Relaxed structures from a DFT study of Ru(CH2CHCHCH2)(CO)3 adsorbed on Ru(0001) precovered with 7.5 NH per nm²

They can include metastable forms and reference structures, such as a clean host or a free molecule. Learned potentials proposed many of the starting structures, and made any amorphous part.

A slab (C7H18N12O3Ru101), relaxed in rev-vdW-DF2 with the first 50 atoms held:
141
Lattice="13.5531 0 0 -6.7765 11.7373 0 0 0 27.5" pbc="T T F"
Ru 0 1.565 6
Ru 2.711 1.565 6
Ru 5.421 1.565 6
Ru 8.132 1.565 6
Ru 10.842 1.565 6
Ru -1.355 3.912 6
Ru 1.355 3.912 6
Ru 4.066 3.912 6
Ru 6.777 3.912 6
Ru 9.487 3.912 6
Ru -2.711 6.26 6
Ru 0 6.26 6
Ru 2.711 6.26 6
Ru 5.421 6.26 6
Ru 8.132 6.26 6
Ru -4.066 8.607 6
Ru -1.355 8.607 6
Ru 1.355 8.607 6
Ru 4.066 8.607 6
Ru 6.776 8.607 6
Ru -5.421 10.955 6
Ru -2.711 10.955 6
Ru 0 10.955 6
Ru 2.711 10.955 6
Ru 5.421 10.955 6
Ru 1.355 0.782 8.138
Ru 4.066 0.782 8.138
Ru 6.777 0.782 8.138
Ru 9.487 0.782 8.138
Ru 12.198 0.782 8.138
Ru 0 3.13 8.138
Ru 2.711 3.13 8.138
Ru 5.421 3.13 8.138
Ru 8.132 3.13 8.138
Ru 10.843 3.13 8.138
Ru -1.355 5.477 8.138
Ru 1.355 5.477 8.138
Ru 4.066 5.477 8.138
Ru 6.777 5.477 8.138
Ru 9.487 5.477 8.138
Ru -2.711 7.825 8.138
Ru 0 7.825 8.138
Ru 2.711 7.825 8.138
Ru 5.421 7.825 8.138
Ru 8.132 7.825 8.138
Ru -4.066 10.172 8.138
Ru -1.355 10.172 8.138
Ru 1.355 10.172 8.138
Ru 4.066 10.172 8.138
Ru 6.777 10.172 8.138
Ru 2.716 1.548 10.245
Ru 5.433 1.542 10.249
Ru -1.343 3.903 10.245
Ru 9.489 3.922 10.247
Ru 2.699 6.254 10.232
Ru 8.148 6.274 10.22
Ru -1.355 8.615 10.236
Ru 4.056 8.601 10.248
Ru 6.774 8.597 10.242
Ru -5.405 10.952 10.229
Ru -0.012 10.966 10.239
Ru 2.713 10.955 10.247
Ru 5.431 10.965 10.243
Ru 8.118 1.546 10.265
Ru 0.006 1.552 10.282
Ru 10.871 1.567 10.288
Ru 1.354 3.926 10.261
Ru 4.083 3.916 10.273
Ru 6.788 3.902 10.302
Ru -2.712 6.236 10.311
Ru 0.023 6.242 10.276
Ru 5.427 6.256 10.26
Ru -4.075 8.624 10.269
Ru 1.347 8.597 10.313
Ru -2.716 10.945 10.291
Ru 2.685 3.111 12.309
Ru -2.729 7.831 12.344
Ru 4.018 10.173 12.338
Ru 6.784 10.182 12.309
Ru 12.147 0.741 12.441
Ru 1.414 0.789 12.44
Ru 4.035 0.811 12.367
Ru 9.502 0.795 12.357
Ru 10.855 3.122 12.425
Ru 8.139 7.838 12.409
Ru 5.456 7.889 12.38
Ru -1.361 10.149 12.427
Ru 0.026 3.07 12.465
Ru 8.153 3.109 12.452
Ru 5.401 3.203 12.487
Ru -1.361 5.47 12.477
Ru 4.156 5.476 12.456
Ru 6.728 5.469 12.48
Ru 9.481 5.514 12.457
Ru -0.037 7.811 12.463
Ru 2.759 7.907 12.471
Ru 1.43 10.137 12.478
Ru -4.073 10.186 12.491
Ru 6.757 0.793 12.564
Ru 1.407 5.503 12.568
N 8.227 1.548 13.704
N 5.269 1.61 13.692
N -1.347 3.83 13.674
N 1.451 3.805 13.674
N 9.501 3.93 13.662
N -0.024 6.291 13.725
N 2.862 6.343 13.691
N 8.135 6.32 13.68
N -1.456 8.584 13.65
N 0.008 10.876 13.679
N 5.435 4.715 13.803
C 6.649 8.693 13.757
N 2.804 9.444 13.781
C 1.932 0.916 14.492
C -3.938 10.134 14.627
Ru -5.771 10.949 14.585
C 11.675 0.681 14.665
H 5.194 1.604 14.718
H 8.225 1.59 14.732
H 1.514 3.733 14.697
H -1.355 3.854 14.703
H 9.505 3.927 14.689
H 2.893 6.35 14.718
H 8.109 6.362 14.707
H -1.532 8.636 14.674
H -0.037 10.84 14.705
H 11.147 1.638 14.771
H 5.415 4.737 14.828
H -0.043 6.31 14.752
H 2.808 9.425 14.807
H 4.223 11.572 14.848
O 6.861 8.873 14.97
O 2.46 1.694 15.237
C 12.894 0.621 15.454
O -3.141 9.849 15.462
H -0.104 1.558 15.561
C 6.47 11.279 16.305
H 5.763 10.447 16.385
C -5.773 11.118 16.817
H 1.637 0.245 17.023
H -5.542 10.21 17.376

A slab (C7H18N12O3Ru101), relaxed in rev-vdW-DF2 with the first 50 atoms held:
141
Lattice="13.5531 0 0 -6.7765 11.7373 0 0 0 27.5" pbc="T T F"
Ru 0 1.565 6
Ru 2.711 1.565 6
Ru 5.421 1.565 6
Ru 8.132 1.565 6
Ru 10.842 1.565 6
Ru -1.355 3.912 6
Ru 1.355 3.912 6
Ru 4.066 3.912 6
Ru 6.777 3.912 6
Ru 9.487 3.912 6
Ru -2.711 6.26 6
Ru 0 6.26 6
Ru 2.711 6.26 6
Ru 5.421 6.26 6
Ru 8.132 6.26 6
Ru -4.066 8.607 6
Ru -1.355 8.607 6
Ru 1.355 8.607 6
Ru 4.066 8.607 6
Ru 6.776 8.607 6
Ru -5.421 10.955 6
Ru -2.711 10.955 6
Ru 0 10.955 6
Ru 2.711 10.955 6
Ru 5.421 10.955 6
Ru 1.355 0.782 8.138
Ru 4.066 0.782 8.138
Ru 6.777 0.782 8.138
Ru 9.487 0.782 8.138
Ru 12.198 0.782 8.138
Ru 0 3.13 8.138
Ru 2.711 3.13 8.138
Ru 5.421 3.13 8.138
Ru 8.132 3.13 8.138
Ru 10.843 3.13 8.138
Ru -1.355 5.477 8.138
Ru 1.355 5.477 8.138
Ru 4.066 5.477 8.138
Ru 6.777 5.477 8.138
Ru 9.487 5.477 8.138
Ru -2.711 7.825 8.138
Ru 0 7.825 8.138
Ru 2.711 7.825 8.138
Ru 5.421 7.825 8.138
Ru 8.132 7.825 8.138
Ru -4.066 10.172 8.138
Ru -1.355 10.172 8.138
Ru 1.355 10.172 8.138
Ru 4.066 10.172 8.138
Ru 6.777 10.172 8.138
Ru 10.847 1.569 10.237
Ru -1.346 3.914 10.244
Ru 1.37 3.922 10.242
Ru 4.054 3.896 10.235
Ru 9.486 3.937 10.231
Ru 8.17 6.256 10.249
Ru -1.379 8.623 10.22
Ru 4.085 8.609 10.228
Ru 6.796 8.585 10.207
Ru -0.018 10.927 10.226
Ru -5.422 10.957 10.234
Ru 2.73 10.962 10.242
Ru -0.001 1.567 10.252
Ru 2.732 1.588 10.274
Ru 5.408 1.556 10.257
Ru 8.138 1.569 10.275
Ru 6.785 3.908 10.282
Ru -2.719 6.244 10.276
Ru 0.01 6.255 10.259
Ru 2.689 6.26 10.268
Ru 5.426 6.273 10.281
Ru -4.066 8.593 10.306
Ru 1.368 8.621 10.303
Ru 5.416 10.94 10.277
Ru -2.688 10.967 10.287
Ru 1.418 0.748 12.304
Ru 9.54 0.749 12.344
Ru -0.048 3.163 12.344
Ru 4.142 5.401 12.317
Ru 6.763 0.856 12.398
Ru 2.679 3.131 12.399
Ru 10.906 3.06 12.432
Ru -1.318 5.442 12.379
Ru -2.693 7.819 12.444
Ru 0.073 7.788 12.435
Ru 5.413 7.848 12.441
Ru 8.128 7.818 12.447
Ru -1.345 10.174 12.434
Ru 6.8 10.209 12.399
Ru 4.015 0.754 12.542
Ru 12.297 0.834 12.543
Ru 8.129 3.046 12.463
Ru 5.472 3.161 12.52
Ru 6.708 5.486 12.49
Ru 2.677 7.788 12.47
Ru -4.039 10.175 12.511
Ru 1.383 10.235 12.458
Ru 4.032 10.181 12.459
Ru 9.502 5.447 12.558
Ru 1.394 5.474 12.571
N -1.32 8.606 13.645
N -0.016 11.024 13.628
N 9.52 3.761 13.678
N -2.59 6.237 13.68
N 8.082 6.264 13.701
N 4.046 8.569 13.677
N 6.795 8.667 13.654
N 2.749 11.049 13.712
N 6.794 2.3 13.76
N -1.296 2.435 13.773
N 5.334 4.749 13.777
N 1.334 7.077 13.768
C 6.641 11.538 13.874
C -4.05 9.834 14.429
C 1.983 4.626 14.522
Ru 2.379 0.162 14.595
C 4.281 0.594 14.596
C 2.587 3.28 14.597
H 9.536 3.734 14.704
H -2.6 6.306 14.706
H 8.082 6.331 14.728
H -1.334 8.612 14.673
H 4.052 8.611 14.703
H 6.796 8.709 14.682
H 2.735 11.028 14.738
H -0.059 11.102 14.652
H 6.728 2.199 14.781
H -1.351 2.43 14.798
H 5.352 4.75 14.804
H 1.331 7.096 14.796
H 3.642 3.266 14.898
H 2.665 5.393 14.914
H 0.993 4.684 15.005
H 0.717 2.322 15.13
O -6.567 11.565 15.071
C 1.796 2.282 15.301
O 5.131 0.695 15.44
O -3.963 9.164 15.414
C 2.279 1.483 16.343
H 3.277 1.649 16.754
H 1.566 0.959 16.987

A slab (C7H18N12O3Ru101), relaxed in rev-vdW-DF2 with the first 50 atoms held:
141
Lattice="13.5531 0 0 -6.7765 11.7373 0 0 0 27.5" pbc="T T F"
Ru 0 1.565 6
Ru 2.711 1.565 6
Ru 5.421 1.565 6
Ru 8.132 1.565 6
Ru 10.842 1.565 6
Ru -1.355 3.912 6
Ru 1.355 3.912 6
Ru 4.066 3.912 6
Ru 6.777 3.912 6
Ru 9.487 3.912 6
Ru -2.711 6.26 6
Ru 0 6.26 6
Ru 2.711 6.26 6
Ru 5.421 6.26 6
Ru 8.132 6.26 6
Ru -4.066 8.607 6
Ru -1.355 8.607 6
Ru 1.355 8.607 6
Ru 4.066 8.607 6
Ru 6.776 8.607 6
Ru -5.421 10.955 6
Ru -2.711 10.955 6
Ru 0 10.955 6
Ru 2.711 10.955 6
Ru 5.421 10.955 6
Ru 1.355 0.782 8.138
Ru 4.066 0.782 8.138
Ru 6.777 0.782 8.138
Ru 9.487 0.782 8.138
Ru 12.198 0.782 8.138
Ru 0 3.13 8.138
Ru 2.711 3.13 8.138
Ru 5.421 3.13 8.138
Ru 8.132 3.13 8.138
Ru 10.843 3.13 8.138
Ru -1.355 5.477 8.138
Ru 1.355 5.477 8.138
Ru 4.066 5.477 8.138
Ru 6.777 5.477 8.138
Ru 9.487 5.477 8.138
Ru -2.711 7.825 8.138
Ru 0 7.825 8.138
Ru 2.711 7.825 8.138
Ru 5.421 7.825 8.138
Ru 8.132 7.825 8.138
Ru -4.066 10.172 8.138
Ru -1.355 10.172 8.138
Ru 1.355 10.172 8.138
Ru 4.066 10.172 8.138
Ru 6.777 10.172 8.138
Ru 10.841 1.543 10.244
Ru -1.338 3.898 10.248
Ru 6.787 3.912 10.242
Ru 9.482 3.905 10.24
Ru 2.71 6.237 10.244
Ru 0.029 6.27 10.245
Ru 5.426 6.261 10.235
Ru -1.333 8.605 10.228
Ru 6.764 8.611 10.223
Ru -5.411 10.945 10.226
Ru -0.002 10.97 10.241
Ru -0.002 1.544 10.298
Ru 8.132 1.548 10.273
Ru 2.708 1.553 10.256
Ru 5.422 1.559 10.259
Ru 1.339 3.913 10.26
Ru 4.082 3.933 10.305
Ru 8.117 6.248 10.252
Ru -2.709 6.257 10.286
Ru -4.061 8.623 10.269
Ru 1.346 8.593 10.314
Ru 4.075 8.598 10.275
Ru -2.712 10.938 10.289
Ru 2.707 10.97 10.267
Ru 5.429 10.968 10.252
Ru 2.729 3.114 12.345
Ru 10.868 3.201 12.305
Ru 6.786 10.171 12.305
Ru 1.403 0.772 12.434
Ru 4.035 0.792 12.363
Ru 9.579 0.791 12.441
Ru 0.011 3.077 12.382
Ru 8.146 3.16 12.433
Ru 6.788 5.448 12.438
Ru -2.78 7.822 12.443
Ru 8.196 7.795 12.393
Ru -1.344 10.13 12.418
Ru 4.031 10.143 12.351
Ru 6.754 0.752 12.544
Ru 12.174 0.78 12.477
Ru 5.38 3.13 12.478
Ru -1.38 5.396 12.487
Ru 1.368 5.464 12.545
Ru 4.093 5.508 12.456
Ru 9.55 5.492 12.537
Ru -0.036 7.782 12.462
Ru 5.489 7.845 12.462
Ru 2.733 7.906 12.492
Ru 1.442 10.131 12.485
Ru -4.044 10.218 12.51
N 8.228 1.58 13.634
N 1.375 3.77 13.649
N 5.262 1.55 13.7
N 6.802 3.924 13.686
N -0.057 6.228 13.707
N 2.758 6.311 13.695
N 5.471 6.282 13.682
N -1.419 8.583 13.652
C 6.852 8.673 13.735
N 0.024 10.861 13.683
N 10.864 4.564 13.777
N 9.448 7.084 13.768
N 2.802 9.434 13.799
C 10.845 0.985 14.444
C -3.882 10.114 14.547
Ru -5.735 10.907 14.535
C 1.821 0.931 14.552
H 5.214 1.536 14.728
H 8.247 1.577 14.664
H 10.452 1.982 14.67
H 1.47 3.695 14.67
H 6.792 3.925 14.714
H -0.055 6.231 14.735
H 2.786 6.297 14.722
H 5.504 6.276 14.709
H -1.502 8.638 14.676
H -0.033 10.832 14.71
H 10.227 0.162 14.83
C 12.245 0.858 14.805
H 10.877 4.583 14.803
H -4.113 7.158 14.793
H 2.788 9.405 14.825
H -0.763 1.79 14.99
O 7.015 8.883 14.967
O 2.291 1.731 15.306
O -3.193 9.77 15.46
H 5.278 10.552 15.475
C 5.904 11.449 15.562
C -6.601 11.451 16.506
H 0.609 0.65 16.86
H 7.061 10.584 17.16

A slab (C7H18N12O3Ru101), relaxed in rev-vdW-DF2 with the first 50 atoms held:
141
Lattice="13.5531 0 0 -6.7765 11.7373 0 0 0 27.5" pbc="T T F"
Ru 0 1.565 6
Ru 2.711 1.565 6
Ru 5.421 1.565 6
Ru 8.132 1.565 6
Ru 10.842 1.565 6
Ru -1.355 3.912 6
Ru 1.355 3.912 6
Ru 4.066 3.912 6
Ru 6.777 3.912 6
Ru 9.487 3.912 6
Ru -2.711 6.26 6
Ru 0 6.26 6
Ru 2.711 6.26 6
Ru 5.421 6.26 6
Ru 8.132 6.26 6
Ru -4.066 8.607 6
Ru -1.355 8.607 6
Ru 1.355 8.607 6
Ru 4.066 8.607 6
Ru 6.776 8.607 6
Ru -5.421 10.955 6
Ru -2.711 10.955 6
Ru 0 10.955 6
Ru 2.711 10.955 6
Ru 5.421 10.955 6
Ru 1.355 0.782 8.138
Ru 4.066 0.782 8.138
Ru 6.777 0.782 8.138
Ru 9.487 0.782 8.138
Ru 12.198 0.782 8.138
Ru 0 3.13 8.138
Ru 2.711 3.13 8.138
Ru 5.421 3.13 8.138
Ru 8.132 3.13 8.138
Ru 10.843 3.13 8.138
Ru -1.355 5.477 8.138
Ru 1.355 5.477 8.138
Ru 4.066 5.477 8.138
Ru 6.777 5.477 8.138
Ru 9.487 5.477 8.138
Ru -2.711 7.825 8.138
Ru 0 7.825 8.138
Ru 2.711 7.825 8.138
Ru 5.421 7.825 8.138
Ru 8.132 7.825 8.138
Ru -4.066 10.172 8.138
Ru -1.355 10.172 8.138
Ru 1.355 10.172 8.138
Ru 4.066 10.172 8.138
Ru 6.777 10.172 8.138
Ru 8.16 1.571 10.225
Ru -1.345 3.901 10.24
Ru 1.347 3.909 10.247
Ru 4.064 3.91 10.249
Ru 6.791 3.897 10.244
Ru -2.707 6.259 10.241
Ru 8.131 6.253 10.22
Ru -1.355 8.589 10.228
Ru 6.775 8.592 10.235
Ru -5.404 10.954 10.229
Ru 2.72 10.97 10.242
Ru 10.857 1.549 10.261
Ru 0.012 1.556 10.293
Ru 2.7 1.562 10.254
Ru 5.428 1.567 10.283
Ru 9.475 3.915 10.311
Ru 2.718 6.271 10.282
Ru 5.428 6.252 10.328
Ru -4.047 8.617 10.32
Ru 1.358 8.594 10.265
Ru 4.062 8.608 10.251
Ru -2.725 10.948 10.268
Ru 0 10.96 10.278
Ru 5.422 10.958 10.251
Ru 0.002 6.264 10.356
Ru 10.84 3.11 12.348
Ru 1.385 10.166 12.34
Ru 6.801 10.204 12.299
Ru 4.111 0.741 12.375
Ru 12.152 0.737 12.443
Ru 1.404 0.787 12.439
Ru 9.501 0.754 12.355
Ru -0.018 3.092 12.44
Ru 2.731 3.096 12.407
Ru 5.411 3.131 12.426
Ru 6.792 5.478 12.449
Ru -2.691 7.839 12.431
Ru 8.117 7.826 12.412
Ru 4.068 10.236 12.353
Ru -1.374 10.255 12.436
Ru 6.739 0.73 12.475
Ru 8.163 3.094 12.47
Ru -1.362 5.453 12.465
Ru 1.342 5.495 12.493
Ru 4.09 5.481 12.503
Ru 9.483 5.489 12.462
Ru 0.01 7.85 12.485
Ru 5.44 7.858 12.465
Ru -4.101 10.169 12.514
Ru 2.72 7.838 12.565
N 1.341 3.846 13.639
N -1.381 8.682 13.649
N 8.201 1.465 13.672
N -1.409 3.821 13.675
N 4.073 3.83 13.679
N 6.785 3.888 13.665
N 2.722 6.249 13.738
N -2.699 6.278 13.682
N 8.127 6.295 13.686
N 1.335 8.728 13.711
N 4.131 8.747 13.678
C 6.819 8.68 13.738
N 5.372 0.025 13.774
C 1.912 0.949 14.49
C -3.969 10.118 14.621
Ru -5.789 10.976 14.586
C 11.641 0.713 14.677
H 8.201 1.465 14.699
H 1.412 3.777 14.662
H 4.017 3.756 14.703
H -1.387 3.861 14.702
H 6.751 3.897 14.691
H -2.707 6.312 14.71
H 8.103 6.34 14.712
H -1.464 8.743 14.671
H 1.329 8.706 14.737
H 4.19 8.754 14.704
H 11.114 1.672 14.752
H 2.725 6.238 14.765
H -1.449 11.707 14.798
H 4.188 11.606 14.866
O 6.902 8.905 14.966
O 2.422 1.736 15.24
C 12.86 0.664 15.456
O -3.192 9.802 15.466
H -0.136 1.601 15.55
C 6.453 11.323 16.302
H 5.75 10.489 16.39
C -5.79 11.17 16.816
H 1.618 0.301 17.013
H -5.557 10.268 17.383

A slab (C7H18N12O3Ru101), relaxed in rev-vdW-DF2 with the first 50 atoms held:
141
Lattice="13.5531 0 0 -6.7765 11.7373 0 0 0 27.5" pbc="T T F"
Ru 0 1.565 6
Ru 2.711 1.565 6
Ru 5.421 1.565 6
Ru 8.132 1.565 6
Ru 10.842 1.565 6
Ru -1.355 3.912 6
Ru 1.355 3.912 6
Ru 4.066 3.912 6
Ru 6.777 3.912 6
Ru 9.487 3.912 6
Ru -2.711 6.26 6
Ru 0 6.26 6
Ru 2.711 6.26 6
Ru 5.421 6.26 6
Ru 8.132 6.26 6
Ru -4.066 8.607 6
Ru -1.355 8.607 6
Ru 1.355 8.607 6
Ru 4.066 8.607 6
Ru 6.776 8.607 6
Ru -5.421 10.955 6
Ru -2.711 10.955 6
Ru 0 10.955 6
Ru 2.711 10.955 6
Ru 5.421 10.955 6
Ru 1.355 0.782 8.138
Ru 4.066 0.782 8.138
Ru 6.777 0.782 8.138
Ru 9.487 0.782 8.138
Ru 12.198 0.782 8.138
Ru 0 3.13 8.138
Ru 2.711 3.13 8.138
Ru 5.421 3.13 8.138
Ru 8.132 3.13 8.138
Ru 10.843 3.13 8.138
Ru -1.355 5.477 8.138
Ru 1.355 5.477 8.138
Ru 4.066 5.477 8.138
Ru 6.777 5.477 8.138
Ru 9.487 5.477 8.138
Ru -2.711 7.825 8.138
Ru 0 7.825 8.138
Ru 2.711 7.825 8.138
Ru 5.421 7.825 8.138
Ru 8.132 7.825 8.138
Ru -4.066 10.172 8.138
Ru -1.355 10.172 8.138
Ru 1.355 10.172 8.138
Ru 4.066 10.172 8.138
Ru 6.777 10.172 8.138
Ru 5.409 1.578 10.222
Ru 10.873 1.558 10.229
Ru 1.355 3.916 10.238
Ru 4.071 3.917 10.25
Ru 8.115 6.246 10.226
Ru -2.732 6.252 10.25
Ru 5.435 6.254 10.243
Ru -1.336 8.613 10.249
Ru 1.36 8.592 10.226
Ru 4.057 8.607 10.248
Ru -2.689 10.979 10.241
Ru 5.402 10.969 10.243
Ru -0.025 1.548 10.29
Ru 2.728 1.552 10.285
Ru 8.139 1.558 10.289
Ru -1.35 3.901 10.261
Ru 6.773 3.934 10.286
Ru 9.498 3.907 10.296
Ru 0.016 6.276 10.277
Ru 2.714 6.257 10.267
Ru -4.07 8.602 10.284
Ru 6.781 8.602 10.293
Ru -5.424 10.95 10.281
Ru -0.012 10.946 10.327
Ru 2.715 10.962 10.297
Ru 1.358 0.82 12.33
Ru 8.088 3.173 12.337
Ru -1.412 5.453 12.34
Ru -2.646 7.818 12.341
Ru 0.051 3.124 12.377
Ru 5.414 3.127 12.353
Ru 2.712 3.151 12.362
Ru 1.37 5.464 12.384
Ru 4.082 5.479 12.364
Ru 2.709 7.843 12.359
Ru 5.35 7.811 12.376
Ru 4.131 10.122 12.375
Ru 4.059 0.82 12.47
Ru 6.849 0.781 12.499
Ru 9.426 0.777 12.463
Ru 12.221 0.815 12.494
Ru 10.868 3.202 12.461
Ru 6.766 5.448 12.496
Ru 9.555 5.453 12.46
Ru 0.007 7.811 12.478
Ru 8.159 7.887 12.466
Ru -1.398 10.144 12.485
Ru 6.83 10.131 12.473
Ru -4.137 10.155 12.459
Ru 1.388 10.24 12.495
N 10.805 1.624 13.671
N 5.453 1.661 13.686
N 1.38 3.897 13.672
N 5.343 6.281 13.684
N 8.187 6.263 13.665
N -1.399 8.523 13.716
N 1.439 8.589 13.677
N 5.435 10.908 13.675
N -2.796 10.979 13.677
N 8.162 0.016 13.818
N -2.639 4.747 13.781
N -5.418 9.386 13.802
H 10.79 1.624 14.698
H 5.42 1.695 14.711
H 1.416 3.872 14.696
H 5.335 6.297 14.709
H 8.198 6.295 14.691
H -1.411 8.532 14.743
H 1.433 8.577 14.703
H 5.421 10.9 14.701
H -2.801 10.951 14.704
H 8.198 0.025 14.843
H -2.648 4.745 14.807
H -5.408 9.382 14.827
H -0.722 11.249 15.354
O 2.766 1.654 16.1
C -0.689 10.972 16.41
H -0.329 9.956 16.589
C 3.364 0.846 16.662
O -3.864 8.681 16.81
H 6.539 1.29 17.09
C -3.371 9.667 17.154
C 6.355 0.253 17.38
Ru -2.483 11.266 17.729
H -0.525 9.473 18.539
C -0.568 11.654 18.752
C -0.979 10.315 19.064
C -3.616 11.692 19.209
H 6.288 0.693 19.515
O 2.498 0.184 20.125
H -1.245 10.1 20.1
